Simulation summary

compound  space group  functional  result
Pr2TiO5  Pnma, orthorhombic  r²SCAN+rVV10  density 5.65 g/cm³; energy above competing phases -6 meV/atom
La3InO6  Cmc2_1, orthorhombic  r²SCAN  density 6.33 g/cm³; energy above competing phases 29 meV/atom; cohesive energy 6.33 eV/atom
Cu2CdSiSeS3  Cm, monoclinic  r²SCAN+rVV10  density 4.69 g/cm³; energy above competing phases 12 meV/atom; cohesive energy 3.88 eV/atom
CsKTiO3  C2/c, monoclinic  r²SCAN  density 4.11 g/cm³; energy above competing phases 17 meV/atom; cohesive energy 5.08 eV/atom
Ir2InB2  Cmmm, orthorhombic  r²SCAN  density 14.03 g/cm³; energy above competing phases 363 meV/atom; cohesive energy 5.67 eV/atom; states at Fermi level 0.27 per eV per atom
Co6Zn5In  P2/m, monoclinic  r²SCAN  density 8.60 g/cm³; energy above competing phases 113 meV/atom; cohesive energy 3.12 eV/atom; states at Fermi level 0.33 per eV per atom
KTi(HPO4)(PO4)  Pc, monoclinic  r²SCAN+U  density 2.64 g/cm³; energy above competing phases 77 meV/atom
Li5Mg2Ag5  C2/m, monoclinic  r²SCAN  density 5.11 g/cm³; energy above competing phases 20 meV/atom; cohesive energy 2.30 eV/atom; states at Fermi level 0.29 per eV per atom